V5CAs3 (space group P63/mcm) by DFT (PBEsol) -> total magnetic moment per atom 0.00 μB per atom
Ca4Mg3H14 (space group P-62m, #189) by DFT (r2SCAN) -> total magnetic moment per atom 0.00 μB per atom
Y2CoSn6 (space group Cmmm, #65) by DFT (r2SCAN) -> total magnetic moment per atom 0.00 μB per atom
KCd(OCN)3 (space group Pnma, #62) by r2SCAN+rVV10 -> total magnetic moment per atom 0.00 μB per atom
CaZn4S5 (space group P3m1, #156) by DFT (r2SCAN) -> total magnetic moment per atom 0.00 μB per atom
VGa (space group P4/mmm, #123) by DFT (r2SCAN) -> total magnetic moment per atom 0.00 μB per atom
NiSi16N31 (space group R3, #146) by DFT (r2SCAN) (remark: the magnetic order is undecided) -> total magnetic moment per atom 0.02 μB per atom
SrMg8Cd15S24 (space group P1) by r2SCANh -> total magnetic moment per atom 0.00 μB per atom
Ni3Mo2O8(SeO3) (space group P-1, #2) by r2SCAN+U (remark: the magnetic order is undecided) -> total magnetic moment per atom 0.35 μB per atom
CaAgPb (space group P-6m2) by DFT (r2SCAN) -> total magnetic moment per atom 0.00 μB per atom
Fe5In3Ge2 (space group Cmcm, #63) by DFT (r2SCAN) -> total magnetic moment per atom 0.00 μB per atom
BaAg3Cd2 (space group Cmmm, #65) by DFT (r2SCAN) -> total magnetic moment per atom 0.00 μB per atom
calcium tellurate (space group Pbcn, #60) by r2SCAN+rVV10 -> total magnetic moment per atom 0.00 μB per atom
TiGeTe4 (space group Cmc21) by vdW-DF3-opt2 -> total magnetic moment per atom 0.00 μB per atom
Ba4MgSi2N6 (space group Fddd, #70) by r2SCAN+rVV10 -> total magnetic moment per atom 0.00 μB per atom
Mg2In2S5 (space group P-3m1, #164) by r2SCAN+rVV10 -> total magnetic moment per atom 0.00 μB per atom